Calculations on the (110) V2TaO6 surface (P42/mnm, no. 136) (outermost layer 3 O, subsurface Ta2V4O6) with r2SCAN yield an outer atoms move out from slab middle (O) of -0.06 Å.
With r2SCAN, we obtain for the (10-14) surface of AgCoS2 (R-3m) (ending in S over AgCo) an outer atoms move out from slab middle (S) of -0.17 Å.
With r²SCAN+rVV10, we obtain for the (010) Bi2LaSrS6 surface (P21/c, no. 14) (outermost layer S, subsurface S (out of BiS), Bi (out of BiS) and S) an outer atoms move out from slab middle (S) of 0.05 Å.
With r2SCAN, we obtain for the (100) CaFe2O4-type La2BaO4 surface (outermost layer half a plane of Ba, subsurface O) an outer atoms move out from slab middle (Ba) of -0.17 Å.
Calculations on the (10-11) Zn2Cu2Mg3P4 surface (P-3m1, no. 164) (outermost layer Mg, subsurface Cu, P and P) with r2SCAN yield an outer atoms move out from slab middle (Mg) of -0.76 Å.
Calculations on the (010) double perovskite Ca3TeO6 surface (outermost layer O, subsurface O and CaO) with r2SCAN yield an outer atoms move out from slab middle (O) of -0.17 Å.
Calculations on the (010) Re4PrSi2 surface (Cmmm, no. 65) (outermost layer half a plane of Pr, subsurface Si) with r2SCAN yield an outer atoms move out from slab middle (Pr) of -0.34 Å.
Calculations on the (10-11) surface of Mg2SeS (R-3m) (ending in half a plane of S over Mg) with r2SCAN yield an outer atoms move out from slab middle (S) of -0.04 Å.
With r2SCAN, we obtain for the (001) BiAgF4 surface (P4/mmm, no. 123) (outermost layer half a plane of Ag, subsurface 2 F) an outer atoms move out from slab middle (Ag) of -0.33 Å.
Calculations on the (201) Ti2CoS4 surface (C2/m, no. 12) (outermost layer S, subsurface Ti, S and Co) with r2SCAN yield an outer atoms move out from slab middle (S) of 0.01 Å.
With r2SCAN, we obtain for the (100) wurtzite-derived Mg2PN3 surface (outermost layer Mg, subsurface N) an outer atoms move out from slab middle (Mg) of -0.11 Å.
With r2SCAN, we obtain for the (103) Sc3GeS2 surface (Immm, no. 71) (outermost layer Sc3GeS2, subsurface Sc3GeS2) an outer atoms move out from slab middle (Sc) of -0.15 Å, an outer atoms move out from slab middle (S) of 0.02 Å and an outer atoms move out from slab middle (Ge) of 0.23 Å.
With r2SCAN, we obtain for the (10-1) surface of NaNbO2F2 (P21/c) (ending in half a plane of F over half a plane of F and O) an outer atoms move out from slab middle (F) of 0.33 Å.
With r2SCAN, we obtain for the (100) zinc-blende AlP surface (outermost layer half a plane of Al, subsurface P) an outer atoms move out from slab middle (Al) of -1.24 Å.
Calculations on the (01-12) ZrBi6O12 surface (R-3, no. 148) (outermost layer Bi, subsurface 2 O) with r2SCAN yield an outer atoms move out from slab middle (Bi) of -0.19 Å.
With r²SCAN+U, we obtain for the (110) NiK2O2 surface (I4/mmm, no. 139) (outermost layer NiK2O2, subsurface NiK2O2) an outer atoms move out from slab middle (K) of -0.02 Å, an outer atoms move out from slab middle (Ni) of 0.00 Å and an outer atoms move out from slab middle (O) of -0.06 Å.
Calculations on the (001) GaAuCu2 surface (Pmmn, no. 59) (outermost layer Au, subsurface Ga) with r2SCAN yield an outer atoms move out from slab middle (Au) of -0.20 Å.
With r²SCAN+U, we obtain for the (001) MnAgPO4 surface (P-1, no. 2) (outermost layer O, subsurface P) an outer atoms move out from slab middle (O) of -0.50 Å.
Calculations on the (010) double perovskite WCoCa2O6 surface (outermost layer O, subsurface O) with r²SCAN+U yield an outer atoms move out from slab middle (O) of -0.09 Å.
With r2SCAN, we obtain for the (010) PdK2S2 surface (Immm, no. 71) (outermost layer S, subsurface K2Pd) an outer atoms move out from slab middle (S) of -0.17 Å.
With r2SCAN, we obtain for the (001) Tl2Zn(SO4)2·6H2O surface (P21/c, no. 14) (outermost layer H (out of OH2), subsurface half a plane of H, OH (out of OH2), 2 O, H, Tl, O, SH, O, O, H, ZnO2, H, O, O, SH, O, Tl, H, 2 O, OH2, 2 H, OH2 and 2 O) an outer atoms move out from slab middle (H) of -0.98 Å.
Calculations on the (110) surface of sulvanite-type Cu3TaS4 (P-43m) (ending in half a plane of Cu2S2 over CuTaS2) with r2SCAN yield an outer atoms move out from slab middle (S) of 0.01 Å and an outer atoms move out from slab middle (Cu) of -0.39 Å.
With r²SCAN+rVV10, we obtain for the (001) CrPSe3 surface (P21/m, no. 11) (outermost layer PSe, subsurface 2 Se) an outer atoms move out from slab middle (P) of 0.00 Å and an outer atoms move out from slab middle (Se) of 0.01 Å.
Calculations on the (101) ScGeSe surface (P4/nmm, no. 129) (outermost layer Se, subsurface Ge) with r2SCAN yield an outer atoms move out from slab middle (Se) of 0.27 Å.
Calculations on the (10-14) LiSbF6 surface (R-3, no. 148) (outermost layer F, subsurface F) with r2SCAN yield an outer atoms move out from slab middle (F) of 0.07 Å.
With r²SCAN+rVV10, we obtain for the (001) GaAuCu2Te4 surface (I-42m, no. 121) (outermost layer half a plane of Cu, subsurface 2 Te) an outer atoms move out from slab middle (Cu) of -2.13 Å.
With r2SCAN, we obtain for the (103) surface of DyNi2Ge2 (I4/mmm) (ending in Ni over Ge) an outer atoms move out from slab middle (Ni) of -0.45 Å.
Calculations on the (001) Pd3Ge surface (Cmcm, no. 63) (outermost layer Pd, subsurface PdGe) with r2SCAN yield an outer atoms move out from slab middle (Pd) of -0.18 Å.
With r²SCAN+rVV10, we obtain for the (10-2) SnPO3F surface (P21/c, no. 14) (outermost layer F (out of OF), subsurface O (out of OF) and O) an outer atoms move out from slab middle (F) of 0.02 Å.
With r²SCAN+rVV10, we obtain for the (021) surface of CsDyCdTe3 (Cmcm) (ending in half a plane of Dy over Te) an outer atoms move out from slab middle (Dy) of -0.59 Å.
With r²SCAN+U, we obtain for the (100) NiLa2O4 surface (P42/ncm, no. 138) (outermost layer half a plane of O, subsurface O) an outer atoms move out from slab middle (O) of -0.31 Å.
Calculations on the (112) Al4PtIr3La2 surface (P-4m2, no. 115) (outermost layer IrAl, subsurface La2IrPtAl2) with r2SCAN yield an outer atoms move out from slab middle (Ir) of -0.37 Å and an outer atoms move out from slab middle (Al) of 0.05 Å.